Calculated properties

* Mo$_{2}$AuSe$_{4}$ (Fd$\bar{3}$m): r2SCAN (remark: not the ground state) net magnetic moment μ 0.7 Bohr magnetons per atom
* C$_{10}$H$_{10}$O$_{4}$Se$_{2}$ (P$\bar{1}$), at the lattice parameters of C$_{10}$H$_{10}$O$_{4}$S$_{2}$: PBEsol calculated E$_{g}$ (direct) 2.747 eV
* Rb$_{3}$SbF$_{6}$ (R3), (0001) in-plane biaxial strain of +1%: r2SCAN elastic strain energy 0.480 meV atom⁻¹, avg. in-plane stress (+ = tension) 0.603 GPa
* LuAg$_{2}$O$_{4}$ (I4$_{1}$/a): N12 (remark: doubtful: the cells may be in different spin or electronic states, so their differences needn't come from the stated change) density of electronic states g(E) within roughly 0.4 eV on either side of the Fermi level 0.535 states/eV per atom